Crystal	Symmetry	Case	Method	Remark	Result
4H-SiC	-	(Mg_Si–S_C) defect complex, 4H polytype, charge 0, on the Si site with 4 C at 1.88 to 1.89 Å and the C site with 4 Si at 1.89 Å	DFT-r2SCAN	such values missed their lab check	initial-state shift in Si 2p core-electron binding energy (ΔCEBE) from its perfect-crystal value, for a single atom 4.4 Å from the defect center 0.40 eV
tetragonal Hf1 O4 Si1	#141	(Ti_Hf–V_O) defect complex, charge 0	DFT-r2SCAN	such values missed their lab check; the frozen core may make Si's shifts 10 to 20% too large	initial-state shift in Si 2p core-electron binding energy (ΔCEBE) from its perfect-crystal value, for a single atom 1.9 Å from the defect center -0.29 eV; initial-state shift in Si 2p core-electron binding energy (ΔCEBE) from its perfect-crystal value, for a single atom 3.5 Å from the defect center 0.22 eV; initial-state shift in Si 2p core-electron binding energy (ΔCEBE) from its perfect-crystal value, for a single atom 4.0 Å from the defect center -0.07 eV
β-Si3N4	P63/m	B on Si's site next to Ti on Si's site, charge -1	DFT-r2SCAN	such values missed their lab check	initial-state shift in Si 2p core-electron binding energy (ΔCEBE) from its perfect-crystal value, for a single atom 3.1 Å from the defect center -0.59 eV; initial-state shift in Si 2p core-electron binding energy (ΔCEBE) from its perfect-crystal value, for a single atom 3.2 Å from the defect center -0.58 eV; initial-state Si 2p core-level binding-energy shift relative to the perfect crystal, averaged over 2 atoms 3.4 Å from the defect center -0.62 eV; initial-state shift in N 1s core-electron binding energy (ΔCEBE) from its perfect-crystal value, for a single atom 3.6 Å from the defect center -0.70 eV; initial-state Si 2p core-level binding-energy shift relative to the perfect crystal, averaged over 2 atoms 4.2 Å from the defect center -0.61 eV